Computed values

Q: What does TASK on r2SCAN geometries give for Si3Ge (P-4m2) with a substitutional N concentration of 1.9×10²⁰/cm³ (0.521% of Si lattice sites) (ordered alloy, periodic array of neutral dopants, site beside 4 Si, at the undoped r2SCAN lattice, site symmetry m, no spin-orbit coupling) (remark: not checked against measurements)?
A: The nitrogen character of the conduction band edge is 0.0 % and the E_c(minority spin) − E_c(majority spin) is 0.006 eV.